First-principles data

crystal; symmetry; method; energy of mixing from K2YBiS4 and K2YBiSe4 in the P2/m structure [meV/atom]
K2YBiSe2S2; #10; HSE; 4.405